{"formula": "Sc3C2", "sg": "#164", "case": "S-for-C substitution, 1/14 substitution", "xc": "DFT-PBEsol", "ΔE_sub [eV]": -3.23}
{"formula": "CuBC4N4", "sg": "P-43m", "case": "Ag substituting for Cu, 1 in 4", "xc": "hybrid DFT (HSE06)", "ΔE_sub [eV]": 0.81}
{"formula": "CuAu-ordered CuInS2", "sg": "P-4m2", "case": "Na substituting for In, 1 in 8", "xc": "rMS-RPBEl", "remark": "doubtful: it includes the strain energy of another functional's geometry", "ΔE_sub [eV]": 0.13}
{"formula": "SrTiPt2Al", "sg": "#119", "case": "Sn-for-Al substitution, 1/5 substitution", "xc": "r2SCAN+SOC", "ΔE_sub [eV]": 0.65}
{"formula": "Ba3Ca", "sg": "#12", "case": "Sr-for-Ca substitution, 1/8 substitution", "xc": "DFT (r2SCAN)", "ΔE_sub [eV]": -0.06}
{"formula": "KZnAs", "sg": "#187", "case": "Si-for-As substitution, 1/12 substitution", "xc": "AM05", "remark": "doubtful: it includes the strain energy of another functional's geometry", "ΔE_sub [eV]": 1.73}
{"formula": "LaScIn", "sg": "#129", "case": "Sn-for-In substitution, 1/8 substitution", "xc": "PET-OMat-S (machine-learned potential)", "ΔE_sub [eV]": -0.88}
{"formula": "zinc-blende InAs", "sg": "F-43m", "case": "Sr substituting for In, 1 in 16", "xc": "DFT (r2SCAN)", "ΔE_sub [eV]": 0.15}
{"formula": "Hf3Zr4N7", "sg": "#146", "case": "P-for-N substitution (site 2 of 3), 1/14 substitution", "xc": "DFT-PBEsol", "ΔE_sub [eV]": 3.27}
{"formula": "Cd3S2Se", "sg": "Fdd2", "case": "Sb substituting for Se, 1 in 4", "xc": "DFT (r2SCAN)", "ΔE_sub [eV]": 2.55}
{"formula": "stannite-type CZTSe", "case": "As-for-Cu substitution, 1/10 substitution", "xc": "SevenNet-0+D3(BJ) (machine-learned potential)", "ΔE_sub [eV]": 1.36}
{"formula": "rutile vanadium dioxide", "sg": "#136", "case": "Pb-for-vanadium substitution, 1/8 substitution", "xc": "vdW-DF-cx", "remark": "doubtful: it includes the strain energy of another functional's geometry", "ΔE_sub [eV]": 6.14}